1. α-cristobalite SiO₂(101) surface with 2.4 OSi(CH3)3 and 2.4 OH groups per nm², Br atom (bonded to Ti; one of 4 alike) of intact adsorbed TiBr4, surface concentration Γ = 0.61 nm⁻²: r²SCAN ΔSCF on r²SCAN+rVV10 geometries (remark: its lab check passed, but had no case like this; one of several forms of this termination) EB(Br 3d5/2) (adsorbate-free surface E_vac = 0, calibrated to one experimental line) 74.11 eV